DFT results

Formula  Space group  Case  Method  Remark  Result
FeCo3  P4/mmm, #123  -1% biaxial strain parallel to (001)  GGA-PBEsol  -  a-axis length 2.434 Å; c-axis lattice parameter 7.108 Å; density ρ 9.170 g/cc; ⟨dNN⟩ 2.434 Å; minimum distance from Co to its nearest neighbors 2.434 Å; d_max from Co to its first coordination shell 2.507 Å
PbCd3Se4  R3m, #160  -  PET-MAD-S 1.6 (machine-learned potential)  without LO-TO splitting  maximum zone-center phonon frequency (no LO-TO splitting) 190 cm-1